Calculations on a sodium substitutional on nickel (Na_Ni) in NiAl (Pm-3m, cubic) with RPBE on r²SCAN geometries (remark: not checked against measurements) yield a Na impurity formation energy, referenced to bulk Na and bulk Ni of 3.29 eV.

With r²SCAN-D4//ωB97X-D3(BJ), we obtain for gaseous AlI3 (name: aluminium triiodide) (remark: this method's mean absolute error is over its lab check's limit) a vertical ionization energy of 9.01 eV.